With RPBE//rev-vdW-DF2, we obtain for the reaction NiCl2(g) + 2/3 NH3(g) → Ni(s) + 1/3 N2(g) + 2 HCl(g) (remark: this method missed its lab check, putting depositions too far uphill) a reaction energy (electronic) of -0.42 eV, a Gibbs free energy change at 200 °C for gaseous reactants and products each at 1 bar of -0.85 eV, a Gibbs free energy change at 300 °C for gaseous reactants and products each at 1 bar of -0.90 eV and a Gibbs free energy change at 400 °C for gaseous reactants and products each at 1 bar of -0.96 eV.